Calculated properties

Within r²SCAN, interstitial O at the Σ5 (310)[001] symmetric tilt grain boundary in fcc Cu (one O atom per 0.20 nm² of boundary, pulled along its normal at 0 K with the lateral lattice held, 40-site bicrystal 3.6 Å across at its narrowest with boundaries 12 Å apart) (remark: not checked against measurements; the boundary with O gave way in part first, so it may depend much on the loading steps) is found to have a theoretical tensile strength change compared with the solute-free boundary of -30.8 %.